Computed values

formula	system	functional	remark	shortest interfacial Cl-Au bond, adsorbate Cl to substrate Au [Å]
atomic Cl adsorbed on bare Au(111)	coverage 0.86 per nm²	r2SCAN+rVV10	the real surface's reconstruction is left out	2.64